r2SCAN gives OsInGa2 (space group Pc) a ΔHf of -0.19 eV atom⁻¹.

r2SCAN+rVV10 predicts that BaRhBi (space group P213, cubic) has a ΔHf of -0.64 eV atom⁻¹.

HSE06 predicts that CsRbO (space group F-43m, cubic) has a calculated energy band gap of 1.34 eV.

r2SCAN gives LiHgAs (space group P63mc) a D_calc of 7.55 g cm⁻³ and a cohesive energy Ec of 1.98 eV atom⁻¹.

r2SCAN+rVV10 gives RbPbCl3 (space group P4/mbm, tetragonal) a D_calc of 4.63 g cm⁻³, a decomposition energy ΔEd (compound minus competing phases) of 76 meV per atom and a cohesive energy Ec of 3.32 eV atom⁻¹.

LDA gives YPdGa (space group Pnma, orthorhombic) a D_calc of 7.94 g cm⁻³ and a D(EF) of 0.59 per eV per atom.

r2SCAN+rVV10 predicts that RbBa2ThAs3 (space group Cc, monoclinic) has a magnetization M of 0.00 Bohr magnetons per atom.

r2SCAN+rVV10 gives CsYb2Br5 (space group I4/mcm, tetragonal) a magnetization M of 0.00 Bohr magnetons per atom.

a learned potential, on a structure that the potential relaxed and DFT didn't gives Li2CaCr2O8 (space group C2/m) a volume after relaxation with a machine-learning interatomic potential instead of DFT of 12.53 Å³/atom, an E_f (MLIP energy and geometry, not DFT-relaxed) of -2.184 eV atom⁻¹ and an energy relative to competing phases from a machine-learning potential, on a geometry optimized with the potential but not with DFT of 48 meV per atom.

PBE linear response, mean field gives Co9H (space group I4/mmm) (transition: Curie) a linear-response mean-field estimate of the Curie point of 1803 K.

HSE06 gives K3P11 (space group Pbcn, orthorhombic) a magnetization M of 0.00 Bohr magnetons per atom.

PBE predicts that Gd2CoMnO6 (space group P21/c) has a largest site-resolved magnetic moment of 6.79 Bohr magnetons, a magnetic polarization J of 0.00 T and an energy by which FM order is favored over the best competing order of -24 meV per magnetic atom.

r2SCAN gives Sc3Pd2Au5Zn4 (space group R-3m, rhombohedral) a shear elastic modulus of 25 GPa and a Young modulus of 71 GPa.

PBE gives Y6FeSb2 (space group P-62m, hexagonal) a ΔHf of -0.58 eV atom⁻¹.

r2SCAN predicts that GeTa2Te4 (space group C2/c, monoclinic) has a magnetization M of 0.00 Bohr magnetons per atom.

r2SCAN predicts that Ba2Pt10Ag2Hg5 (space group C2, monoclinic) has a magnetization M of 0.00 Bohr magnetons per atom.